DFT (r2SCAN) gives the Sn_Ga defect in hexagonal Mg-Cu-Ga compound Mg2Cu3Ga (P6_3/mmc, no. 194) (1 in every 6 substituted) a unit cell dimension a of 5.053 Å, a lattice constant c of 8.010 Å, a ⟨d⟩ from the doped site to its 6 NNs of 2.595 Å and a lattice volume change on a per-atom basis of 1.746 %. hybrid DFT (HSE06) gives tetragonal neptunium(1 0 0) surface (P4/nmm, no. 129) (6.8 Å thick film) (remark: doubtful: it includes the strain energy of another functional's geometry) a surface energy γ of 1.65 J/m². DFT (LDA) predicts that the Ru_Ir defect (site 1 of 2) in monoclinic Sc2Ir3Rh3B4 (scandium iridium rhodium boride) (P2/m, no. 10) (1 in every 6 substituted) has a near-Fermi-level density of states (DOS, window half-width ≈ 0.4 eV) of 0.389 states/eV per atom and a largest local magnetic moment (spin contribution) of 0.001 μ_B. DFT (PBEsol) predicts that monoclinic N2Te3Y4(0 1 0) surface (C2/m, no. 12) (4.0 Å thick film) has a computed lowest direct bandgap of 2.086 eV. PET-MAD-S 1.6 (machine-learned potential) gives monoclinic Al3As2GaNP (Cm, no. 8) a G_VRH of 55.42 GPa, a Hill-averaged Young's modulus of 138.6 GPa, an E_mix (ref. Ga4NPAs2 and Al4NPAs2, both I-42m) of -1.975 meV per atom, a Voigt-Reuss-Hill Poisson ratio ν_VRH of 0.251, an empirically predicted hardness HV of 8.369 GPa and a polycrystalline longitudinal sound velocity of 6.554 km/s. DFT (PBEsol) predicts that hexagonal tricopper silicide(0001) surface (P6_3/mmc, no. 194) (6.1 Å thick film) has a surface energy γ of 1.36 J/m². rev-vdW-DF2 predicts that the Br_Se defect (site 2 of 2) in trigonal CrS4Se2V2 (P3m1, no. 156) (1 in every 8 substituted) (remark: doubtful: the moment doesn't fit the electron count, so bands are partly filled on this k-mesh) has a net magnetic moment of the simulation cell (spin only) of 6.689 μ_B and a largest local magnetic moment (spin contribution) of 0.754 μ_B. PET-OMat-S (machine-learned potential) gives the V_Fe[0] defect in orthorhombic Ru-Fe-Ir compound RuFeIr4 (Pmmm, no. 47) (36-atom simulation cell, with respect to the elemental phases) an E_f of 2.00 eV.